Simulation summary

r²SCAN run on DyFeO3 (Pnma) finished: Neel temperature without 4f moments = 613 K, mean field temperature without 4f moments = 834 K, Curie Weiss temperature without 4f moments = -779 K, magnon bandwidth = 96 meV, fastest magnon speed = 33 km/s
r²SCAN run on Ca₃Ni₄Sn₂ (#12) finished: states at Fermi level with spin-orbit coupling = 0.57 per eV per atom
r2SCAN+rVV10 shifted to the HSE06 gap run on (H₃O)TcO₄ (#1) finished: onset of direct absorption at 1 per μm = 4.72 eV, calculated onset above band gap = 0.08 eV, onset of direct absorption at 10 per μm = 4.88 eV, direct absorption at 589 nm = 0.00 per μm, efficiency of an ideal solar cell 0.5 μm thick by direct absorption = 0.0 %
r²SCAN run on Nb₄RhPt₃ (#12) finished: elastic constant (C44) = 170 GPa, elastic constant (C55) = 126 GPa, elastic constant (C66) = 153 GPa, elastic constant (C15) = 5.6 GPa, elastic constant (C25) = -30.1 GPa, elastic constant (C35) = 40.6 GPa
r²SCAN run on SrAu₆Zn (#123) finished: volume = 20.8 Å³/atom
r²SCAN run on Ba₂Nb₂O₇ (#12) finished: field gradient Vzz (Ba) = 8.91 ×10²¹ V/m², field gradient's asymmetry (Ba) = 0.69, quadrupole coupling size (Ba) = 50.8 MHz, highest NQR line (Ba) = 27.3 MHz, field gradient Vzz (Nb) = 4.92 ×10²¹ V/m², field gradient's asymmetry (Nb) = 0.23
r2SCAN+rVV10 run on K₄PaPu₃S₈ (#166) finished: magnetic moment = 1.06 μB/atom
r²SCAN run on Mg₂TiZn₆ (#191) finished: site moments (Ti) = 0.99 μB
r²SCAN run on RbHo(SeO₄)₂ (#147) finished: electron mass (in the ab plane) = 0.59 m_e, electron mass (along c) = 0.68 m_e
r2SCAN+rVV10 run on C₁₁H₁₄O₃S₂ (#4) finished: elastic constant (C44) = 5.4 GPa, elastic constant (C55) = 5.1 GPa, elastic constant (C66) = 3.7 GPa, elastic constant (C15) = -1.5 GPa, elastic constant (C25) = 1.4 GPa, elastic constant (C35) = -2.5 GPa
r²SCAN run on Ni₃TiTe₄ (#215) finished: magnetic moment = 0.00 μB/atom
r²SCAN run on Ca₂Ni₂Ge (#15) finished: electrons per atom (filled shells, Ni 3d) = 9.0, band centre from the Fermi level (filled shells, Ni 3d) = -1.72 eV, electrons per atom (filled shells, Ge 4s) = 1.6, band centre from the Fermi level (filled shells, Ge 4s) = -8.92 eV, electrons per atom (filled shells, Ge 4p) = 3.7, band centre from the Fermi level (filled shells, Ge 4p) = -3.03 eV
r²SCAN run on Y2NiAu3Al4 (P-4m2) finished: states at the Fermi level = 0.48 per eV per atom
r²SCAN run on NaGdHgF₆ (#143) finished: calculated band gap = 3.96 eV
r²SCAN run on Mg₃Au₄In₇ (#12) finished: reflectance (450 nm) = 80 %, reflectance (550 nm) = 80 %, reflectance (633 nm) = 80 %, reflectance (650 nm) = 80 %
r²SCAN run on TiFe₃Si₂ (#164) finished: electron effective mass = 2.40 m_e
r²SCAN run on Sc₂ZrFe₉ (#166) finished: log moment slope with log volume = 0.85, hydrostatic bulk modulus = 133 GPa
r²SCAN run on La₂RuCu (#38) finished: reflectance (450 nm) = 59 %, reflectance (550 nm) = 61 %, reflectance (633 nm) = 62 %, reflectance (650 nm) = 62 %
r²SCAN run on Y₈C₃Se₃S (#166) finished: band centre from the Fermi level (filled shells, S 3p) = -5.28 eV
r²SCAN run on Ba2Pd4AuIn3 (P-4m2) finished: electrons per atom (filled shells, Ba 5p) = 6.0, band centre from the Fermi level (filled shells, Ba 5p) = -13.65 eV, electrons per atom (filled shells, Pd 4d) = 9.5, band centre from the Fermi level (filled shells, Pd 4d) = -2.80 eV, electrons per atom (filled shells, Au 5d) = 9.8, band centre from the Fermi level (filled shells, Au 5d) = -4.14 eV
r²SCAN run on Ta₂FeB₂ (#71) finished: magnetic moment = 0.41 μB/atom
r²SCAN run on SrPd₁₂B₆ (#166) finished: electrons per atom (filled shells, Pd 4d) = 9.2, band centre from the Fermi level (filled shells, Pd 4d) = -3.67 eV, electrons per atom (filled shells, B 2p) = 2.3, band centre from the Fermi level (filled shells, B 2p) = -4.49 eV
r²SCAN run on ScS (P63/mmc) finished: shear modulus = 59.7 GPa, Young's modulus = 150 GPa, Poisson ratio = 0.26, density = 3.58 g/cm³, hydrostatic bulk modulus = 105 GPa, universal anisotropy index = 0.18 [measured: ScS (Fm-3m): density 3.66 g/cm³ (x-ray)]
r²SCAN run on Li₄VN₃ (#73) finished: field gradient Vzz (V) = 2.71 ×10²¹ V/m², field gradient's asymmetry (V) = 0.14, quadrupole coupling size (V) = 3.41 MHz, highest NQR line (V) = 0.729 MHz